Simulation summary

hydroxylated α-Al$_{2}$O$_{3}$(0001) termination with 15.3 μ-OH/nm², F atom (bonded to Sn; accepting 2 H bonds from O; one of 2 alike) of intact adsorbed SnF4, coverage 0.73 per nm² | HSE06 ΔSCF on r²SCAN+rVV10 geometries (remark: not checked against measurements; at best metastable, as a reacted form is lower; a bond of the surface opens) | ΔBE(F 1s) vs. F bonded to Sn in SnF$_{4}$(g): -4.60 eV
180° domain wall parallel to (31-40) in BeO (wurtzite, P6_3mc), an IDB* with a kink every 3½ cells, whose step moves those kinks, at -2% biaxial strain across the polar axis | PBEsol (remark: not checked against measurements) | domain wall formation energy (DWE): 270.3 mJ/m² | domain-wall migration barrier per unit area: 155.2 mJ/m² | polarization jump across the domain wall: 260.5 μC/cm²
aqueous conversion of [Ga(C2H8N2)2(H2O)2]³⁺ (octahedral, singlet, ligand bound by 4 amine N) to [Ga(C2H8N2)(C2H9N2)(OH)(H2O)]³⁺ (trigonal bipyramidal, singlet, ligand bound by 3 amine N, protonated at amine N), balanced by liquid water; ligand, in any protonation state: ethylenediamine | ωB97M-V/SMD//B3LYP-D4 with no outer waters (remark: not checked against measurements) | standard Gibbs free energy change at 25 °C: 22.8 kJ/mol
α-cristobalite SiO2(101) with 4.9 single silanols per nm², surface O atom (bonded to Si, and to Si of the adsorbate; level with the adsorbate-free surface's top heavy atom) beside the adsorbed product of the step O-H* + SiH2(NEt2)2 → O-SiH2(NEt2)* + HNEt2, coverage 0.61 per nm² | r²SCAN ΔSCF on r²SCAN+rVV10 geometries (remark: its lab check passed, but had no case like this; the product may have lower forms) | O 1s core-level binding energy (CLBE, from the surface's pre-adsorption vacuum level, aligned to one measured peak): 537.95 eV | binding energy offset of the oxygen 1s photoemission peak from the substrate's own peak: -0.02 eV | initial-state part of BE(O 1s) − BE(substrate O 1s): 0.00 eV | final-state (screening) contribution to the O 1s binding energy shift from the substrate line: -0.02 eV
β-Si$_{3}$N$_{4}$(0001) slab terminated by 6.0 NH$_{2}$ and 6.0 NH per square nanometer of surface, F atom (in F5H5HfN3W; bonded to W) of the adsorbed product of the step Hf-N-H* + WF6 → Hf-N-WF5* + HF (earlier: HfCl4 binds at N-H and loses Cl as HCl, then NH3 replaces the grafted group's Cl with NH2, releasing HCl (three times)), coverage 0.67 per nm² | r²SCAN on r²SCAN+rVV10 geometries (remark: the product may have lower forms) | Q$_{Bader}$ of F (ground state): -0.67 e | atoms-in-molecules (AIM) charge on F with the core vacancy present and its charge counted: 0.03 e | ΔN$_{Bader}$ of the adsorbate (core-hole state minus ground state, overestimates charge transfer): 0.15
Pca2₁ HfO$_{2}$ with 6.25% Sn on the cation sites, stress-free, one quasi-random Hf30Sn2O64 cell, single domain, axis 1 the long one and 3 along the polarization as counted from fluorite | LDA (remark: not checked against measurements) | elastic modulus C11: 411 GPa | elastic modulus C22: 414 GPa | elastic modulus C33: 399 GPa | elastic modulus C23: 138 GPa | elastic modulus C13: 125 GPa | elastic modulus C12: 165 GPa
the gas-phase dissociation SnH2Me⁻ → SnHMe⁻ + H | ωB97M-V//ωB97X-D3(BJ) (remark: not checked against measurements) | D(0 K): 2.80 eV
In-Ga-Zn oxide (amorphous, 1:4:1 metal atomic ratio), O vacancy (charge +1; the missing O was bonded to 1 In and 1 Ga; nearest metals Ga at 1.9 Å, In at 1.9 Å, Ga at 2.7 Å, Zn at 3.0 Å and Ga at 3.6 Å) | LAK on r²SCAN geometries (remark: not checked against measurements; a learned potential made the glass; this form is never the stable one in HSE06) | second-moment width √M$_{2}$ of the full In, Ga and H ESR hyperfine envelope: 169.9 mT | second-moment width √M$_{2}$ of the full In, Ga and H ESR hyperfine envelope omitting the nucleus with the largest share of M$_{2}$: 52.3 mT | participation ratio P of the spin distribution (~170-atom cell, whole cell = 1): 0.047
vapor-phase elimination of atomic H from CH$_{2}$FCH$_{2}$F to give CH$_{2}$FCHF, parent molecule: 1,2-difluoroethane | B2GP-PLYP-D3(BJ)//ωB97X-D3(BJ) (remark: not checked against measurements) | bond cleavage energy at 0 K: 4.12 eV
Ta_5 cluster on the clean Ti-terminated TiN(111) surface, lowest form found, unreacted with the surface | r²SCAN+rVV10 (remark: this method missed its lab check; the slab's magnetism may be an artefact) | E$_{f}$/atom, referenced to the bulk metal: 1.16 eV | E$_{b}$ = (E$_{slab}$ + n E$_{atom}$ − E$_{cluster}$/slab)/n: 7.15 eV | splitting energy into 3-atom + 2-atom adsorbed clusters: 1.36 eV
In-Ga-Zn oxide (amorphous, 2:1:2 metal atomic ratio), Ga atom (neighbours O at 1.84, 1.87 and 1.87 Å; H at 1.57 Å; nearest metal In at 3.01 Å; 1.57 Å from the defect) at an O vacancy holding one H (charge +1; as H on metal; the missing O was bonded to 2 Ga and 1 Zn; nearest metals Ga at 1.8 Å, Zn at 2.1 Å, Ga at 2.3 Å, Zn at 2.9 Å and In at 3.2 Å) | r²SCAN (remark: such values missed their lab check; a learned potential made the glass; the sign means little, as η is near 1) | C_Q (e²qQ/h) of ⁷¹Ga: 12.8 MHz | electric field gradient asymmetry parameter: 0.98
gaseous GeH2(py), name: dihydrido(pyridine)germanium | ωB97M-V without VV10//ωB97X-D3(BJ) (remark: not checked against measurements) | mean electronic polarisability at zero frequency: 15.8 Å3
the transition state of the gas-phase reaction WCl5 + cyclo[CH2SiH2CH2SiH2] → W(CH2SiH2CH2SiH2Cl)Cl4, doublet path; second reactant: a molecular model of a carbosilane ring of two Si; surface modeled: a low-k organosilicate | ωB97X-V | imaginary frequency magnitude: 253 cm^-1 | length of the additional Cl-Si bond between the two reactants: 2.55 angstrom | MBO(Cl–Si) for the additional bond between reactants 1 and 2: 0.42 | Hirshfeld charge of the first reactant fragment: -0.10 e | total spin population on the atoms of the first reactant: 0.99
β-Ga$_{2}$O$_{3}$ (space group C2/m), O$_{i}$–Si$_{Ga}$ complex, in its lowest form at each charge | HSE06 (remark: not checked against measurements) | lowest eigenvalue of the elastic dipole tensor in charge state +1, with the Fermi level at the VBM (positive for lattice expansion): 1.4 eV | intermediate principal component of the defect elastic dipole in charge state +1, Fermi energy at the valence-band maximum, positive for a defect that expands the host: 5.9 eV | maximum eigenvalue of the elastic dipole tensor P$_{ij}$ for q = +1 and E$_{F}$ = E$_{VBM}$ (positive = expansive): 17.2 eV
the gas-phase reaction Si(NEtMe)4 + NH3 → Si(NH2)(NEtMe)3 + HNEtMe | transition-state theory on r²SCAN-D4//PBE0-D3(BJ) (remark: not checked against measurements; the barrier from the reactants' complex may be much higher) | log10(k′/s⁻¹), with k′ the pseudo-first-order rate constant at 100 Pa co-reactant and 200 °C: -16.3 | log10(k′/s⁻¹), with k′ the pseudo-first-order rate constant at 100 Pa co-reactant and 300 °C: -13.2 | log10(k′/s⁻¹), with k′ the pseudo-first-order rate constant at 100 Pa co-reactant and 400 °C: -11.0
In-Ga-Zn oxide (amorphous, 1:3:2 metal atomic ratio), Ga atom (bonded to 4 O; 3.61 Å from the defect) at interstitial H (charge +1; as a hydroxyl; nearest metals Ga at 2.3 Å, Zn at 2.4 Å, Ga at 3.3 Å, Zn at 3.3 Å and Zn at 3.4 Å) | r²SCAN (remark: such values missed their lab check; a learned potential made the glass) | C_Q (e²qQ/h) of ⁷¹Ga: -17.8 MHz | electric field gradient asymmetry parameter: 0.82
near-interface trivalent silicon (two Si back bonds, one O back bond), HfO$_{2}$/SiO$_{2}$ bilayer on Si(001), 0.5 Å into the Si from interface 4, the lower (001) face of Si against SiO2, total charge 0, reaction: Si-H + H2S → Si-SH + H2 | r²SCAN+rVV10 (remark: one path at one site in one model; not checked against measurements) | initial-state energy E$_{IS}$ referenced to the isolated neutral passivated dangling bond and H$_{2}$S(g): -0.87 eV | energy of the transition state with respect to a lone neutral passivated site and a free H$_{2}$S molecule: 0.67 eV
F-for-Se substitution in a freestanding monolayer of GaSe | dielectric-dependent range-separated hybrid r²SCAN (remark: such values missed their lab check) | trap level E$_{t}$ − E$_{v}$ (+1/0): 1.88 eV | trap depth E$_{c}$ − E$_{t}$ (+1/0): 1.86 eV | ε(+1/0) − E$_{vac}$: -4.91 eV | trap level E$_{t}$ − E$_{v}$ (0/-1): 2.36 eV | trap depth E$_{c}$ − E$_{t}$ (0/-1): 1.38 eV | ε(0/-1) − E$_{vac}$: -4.44 eV
aqueous conversion of [Y(HO2)2(OH)(H2O)3] (distorted dodecahedral, singlet, ligand bound by 2 O and 2 OH, protonated at coordinated O ×2) to [Y(HO2)2(OH)(H2O)5] (capped square antiprismatic, singlet, ligand bound by 2 O and 1 OH, protonated at O and coordinated O), balanced by liquid water; ligand, in any protonation state: peroxide | LC-ωPBE-D3(BJ)/SMD//B3LYP-D4 with no outer waters (remark: not checked against measurements) | standard Gibbs free energy change at 25 °C: 32.5 kJ/mol
W-site Pt in amorphous WN, mean over sites | RPBE on r²SCAN geometries (remark: not checked against measurements; a learned potential made the glass; some hops end in hardly any well; some hops differ from the host atom's; some hops don't start from their lowest state; sites were chosen for an easy hop of the host's atom) | ΔE$_{a}$ vs W self-diffusion, vacancy hop (barrier difference − binding): -0.09 eV
orthorhombic Sc-Ni-Sn compound ScNiSn (space group Pnma), r2SCAN structure, axes b < a < c | LAK + Boltzmann transport with a constant relaxation time (remark: the same calculation in r2SCAN missed its lab check on Hall coefficients for a constant mean free path; so anisotropic that a polycrystal's value can lie far from the mean) | ordinary Hall coefficient R$_{0}$ at 295 K in a weak field parallel to a (negative for electron-like carriers): 7.31 ×10⁻¹⁰ m³/C | weak-field ordinary Hall coefficient at 295 K with the magnetic field along the b axis: 0.956 ×10⁻¹⁰ m³/C | ordinary part of the weak-field Hall coefficient at 295 K for H//c (R$_{H}$ < 0 if electron-like): 2.41 ×10⁻¹⁰ m³/C | orientation-averaged normal Hall coefficient at 295 K (low field, negative for n-type conduction): 3.56 ×10⁻¹⁰ m³/C
diamond-cubic Ge (space group Fd-3m), B on Ge's site next to interstitial F, at the measured lattice, charge 0 | r²SCAN (remark: such values missed their lab check; one k-point can split like atoms by about 0.3 eV) | Ge 2p binding-energy shift from the defect-free crystal in the initial-state approximation (average of 3 atoms 2.4 Å from the defect center): -0.24 eV | initial-state Ge 2p core-level binding energy shift relative to the pristine crystal for an atom 2.7 Å from the defect center: 0.88 eV | initial-state Ge 2p core-level binding energy shift relative to the pristine crystal for an atom 3.8 Å from the defect center: 0.04 eV | Ge 2p binding-energy shift from the defect-free crystal in the initial-state approximation (average of 6 atoms 3.9 Å from the defect center): 0.03 eV | Ge 2p binding-energy shift from the defect-free crystal in the initial-state approximation (average of 3 atoms 4.3 Å from the defect center): -0.13 eV | initial-state Ge 2p core-level binding energy shift relative to the pristine crystal for an atom 5.0 Å from the defect center: -0.08 eV
tetragonal Cu-Al compound CuAl$_{2}$ (space group I4/mcm), freestanding 2.83-nm-thick (110)-oriented thin film, 27 atomic layers, both faces Al-terminated and cut 0.77 Å above the next Cu layer | r²SCAN (remark: not checked against measurements) | excess energy with respect to bulk at 0 K with metallic copper as the reference for surplus atoms: 0.066 eV/atom | 0 K surface excess energy per nominal area with a metallic Cu reservoir for off-stoichiometric atoms: 1.04 J/m^2
the aqueous cleavage of the Si-Si bond of Si(SiH3)2(OH)-SiH3 (a cluster model of silicon) by F⁻, 6 further explicit waters, etchant at 1 mol/L, associative path | LC-ωPBE-D3(BJ)/SMD//B3LYP-D4 (remark: this method missed its lab check; in ωB97M-V/SMD it lies below a neighboring minimum, so is no barrier from that side) | relative Gibbs energy of the third transition state (hydrogen transfer, 25 °C, separated reactants = 0): 69.8 kJ/mol